DFT results

| crystal | space group | system | functional | volume that one added C atom takes up [Å³] | change of the cell's net moment with one C atom added [μB] |
|---|---|---|---|---|---|
| Cd5TeSe4 | P3m1 | interstitial C | r2SCAN+rVV10 | -13.9 | 0.00 |